Calculated properties

Formula  System  Method  Remark  Energy of reaction with all species adsorbed separately [eV]
reaction Rh(cod)(Cp)* + O* → Rh(Cp)* + cyclo[CH(O)CH2CH2CHCHCH2CH2CH]* on Rh(211)  cod: 1,5-cyclooctadiene  RPBE//rev-vdW-DF2  this method puts whole depositions too far uphill; an adsorbate's ring lies on the surface, and has nearly left its metal  -1.31